Computed values

Calculations on the Si⁰–Si²⁺–O pathway for silicon migration (entry 46, Si–Si distance of 2.34 Å and Si–O–Si angle of 150°) in model B of the interface between (001) silicon and SiO₂ at +6.0% strain with PET-MAD (a learned potential) yield a defect formation energy relative to the atom in c-Si of 3.20 eV and a reaction energy ΔE for the diffusion step of -0.0283 eV.
Calculations on As migration along Si³⁺-O-Si⁴⁺ at the Si(111)/SiO₂ interface under -5.0% strain (model A, across site 25, Si-O-Si angle 142°) with PET-MAD (a learned potential) yield a defect formation energy relative to the atom in c-Si of 3.69 eV and a reaction energy ΔE for the diffusion step of 0.148 eV.
With r2SCAN (CP2K, relaxed, test path: True), we obtain for Ge hopping along Si⁴⁺-O-Si⁴⁺ in amorphous SiO2, model E (across 31: Si-O-Si 133°) a defect formation energy relative to the atom in c-Si of 3.68 eV and an activation barrier Ea for the diffusion jump of 0.476 eV.